{"compound": "Fe8Ag", "space_group": "I4/mmm", "method": "r²SCAN", "cell volume per atom [A^3/atom]": 12.5}
{"compound": "NbMoRu2Co2", "space_group": "Cm", "system": "-0.5% biaxial strain in the (001) plane", "method": "r²SCAN", "cell volume per atom [A^3/atom]": 13.3}
{"compound": "monoclinic Cu₂O₁₀P₂U", "space_group": "C2/m", "method": "HSE03", "net spin moment [Bohr magnetons per atom]": 0.00}
{"compound": "triclinic CoMn₂O₆Ta", "space_group": "P1", "method": "HSE", "largest atomic spin magnetic moment [Bohr magnetons]": 4.186}
{"compound": "V3Al", "space_group": "P4/mmm", "method": "GGA-PBEsol", "electronic density of states near the Fermi level (within about 0.2 eV) [states/eV per atom]": 0.728, "avg. Fermi velocity v_F [10⁵ m/s]": 2.830, "G_H [GPa]": 77.40, "Hill-averaged Young's modulus [GPa]": 201.2, "stiffness matrix element C11 [GPa]": 280.4, "stiffness matrix element C12 [GPa]": 115.9}
{"compound": "tetragonal Co₄Ir", "space_group": "I4/m", "method": "GGA-PBEsol", "unit cell dimension a [Å]": 5.590, "cell parameter along the c axis [Å]": 3.527, "calculated density [g/cm³]": 12.90, "mean nearest-neighbor separation [Å]": 2.462}
{"compound": "orthorhombic Al₃Au₂GaMn₂Rh₄Ti₄", "space_group": "Fmm2", "system": "-3% uniaxial strain along [010]", "method": "r²SCAN", "remark": "doubtful", "energy difference ΔE with respect to the unstrained lattice [meV atom⁻¹]": 7.921}
{"compound": "RuPt", "space_group": "Pmma", "method": "GGA-PBEsol", "ΔE_f [eV/atom]": 0.09}